First-principles data

Crystal & System & Method & Remark & Result \\
\hline
reduced-density amorphous InGaZnO$_{4}$ (ρ = 4.75 g cm⁻³) & H atom (of a hydroxyl; nearest O at 0.976 and 2.03 Å; its O has Ga at 2.04 Å (which has 5 O), In at 2.26 Å (5 O), In at 2.42 Å (6 O)) at interstitial H (charge +1; as a hydroxyl; nearest metals Ga at 2.5 Å, In at 2.8 Å, In at 2.9 Å, In at 3.0 Å and In at 3.0 Å) & r2SCAN & such values missed their lab check, which had only other elements; a learned potential made the glass; includes a lasting rearrangement of the glass & C_Q (e²qQ/h) of ²H 0.263 MHz; quadrupolar asymmetry 0.04 \\
a-InGaZnO (In:Ga:Zn = 1:3:6) & O atom (neighbours Zn at 1.86 Å (which has 3 O), Zn at 2.00 Å (4 O), Zn at 2.03 Å (4 O), In at 2.17 Å (5 O); 2.91 Å from the defect) at an O vacancy holding one H (charge +1; as H on metal; the missing O was bonded to 1 In and 2 Zn; nearest metals Zn at 1.9 Å, In at 2.1 Å, Zn at 2.4 Å, Zn at 3.0 Å and Zn at 3.0 Å) & r2SCAN ΔSCF & not checked against measurements; a learned potential made the glass; without the cell's charged background, about 0.2 eV higher per unit of positive charge & O 1s binding energy relative to the average for oxygen in the defect-free film 0.60 eV \\
H$_{2}$O* + O* → 2 OH* on the Rh(211) surface & - & rev-vdW-DF2 & this method missed its lab check; the barrier may be too low, as DFT didn't follow the whole path; a lower minimum lies just before the saddle & E$_{a}$ relative to separately adsorbed reactants 0.07 eV \\
baddeleyite-type hafnium oxide & complex of the O self-interstitial and substitutional Ti on the Hf site, ground-state configuration in each charge state & HSE06 & not checked against measurements & Ω$_{rel}$ for q = +1 with E$_{F}$ at the valence-band maximum 1.7 Å^3; relaxation volume ΔV$_{rel}$ of the +1 charge state, Fermi energy at the conduction band edge 1.7 Å^3 \\
bixbyite indium oxide & substitutional H on the O site, 1×10²⁰ cm⁻³ of defects in the +1 charge state, neglecting phonon-carrier scattering & PBEsol (partly with r2SCAN force constants) + T-matrix and Boltzmann transport & the same calculation in r2SCAN missed its lab check on dopants that give free carriers; the defect's scattering is probably a little low; rough, as an atom is too loosely held to be harmonic & average phonon-defect scattering rate at 0.5 THz due to force-constant changes only 0.11 ns⁻¹; average phonon-defect scattering rate at 1 THz due to force-constant changes only 2.5 ns⁻¹; average phonon-defect scattering rate at 1.5 THz due to force-constant changes only 36 ns⁻¹; average phonon-defect scattering rate at 2 THz due to force-constant changes only 73 ns⁻¹; average phonon-defect scattering rate at 3 THz due to force-constant changes only 47 ns⁻¹; average phonon-defect scattering rate at 4 THz due to force-constant changes only 55 ns⁻¹ \\
gas-phase reaction In(CF3)Cl2 → In(CF3)Cl + Cl & - & a collision-limit estimate on ωB97M(2)//PBE0-D3(BJ) & not checked against measurements & log₁₀ of the upper-bound high-pressure-limit rate coefficient in s⁻¹ at 200 °C -24.0; log₁₀ of the upper-bound high-pressure-limit rate coefficient in s⁻¹ at 300 °C -16.9; log₁₀ of the upper-bound high-pressure-limit rate coefficient in s⁻¹ at 400 °C -11.9 \\
bare α-Al2O3(0001) & F atom (bonded to Mo; F-Mo 1.83 Å; one of 3 alike) of intact adsorbed MoF6, coverage 0.73 per nm² & PBEsol ΔSCF on r2SCAN+rVV10 geometries & its lab check passed, but had no case like this; partly dissociated, with a bond stretched by over 18%; at best metastable, as a reacted form is lower; a bond of the surface opens; less sure, as electrons probably drifted into a level that the hole pulls down & E$_{B}$(F 1s) (adsorbate-free surface E$_{vac}$ = 0, calibrated to one experimental line) 690.46 eV \\
amorphous ternary oxide containing indium and gallium in a mole ratio of 1 to 2 & In atom (neighbours O at 2.19, 2.21, 2.23, 2.28 and 2.30 Å; H at 1.87 Å; nearest metal Ga at 3.14 Å; 1.87 Å from the defect) at interstitial H (charge -1; as H on metal; nearest metals In at 1.9 Å, In at 1.9 Å, Ga at 2.7 Å, Ga at 2.8 Å and Ga at 3.3 Å) & LAK on r2SCAN geometries & such values missed their lab check, which had only other elements; a learned potential made the glass; usually not the lowest form at this charge; the sign means little, as η is near 1 & QCC C_Q for In-115 202 MHz; quadrupolar asymmetry 0.97 \\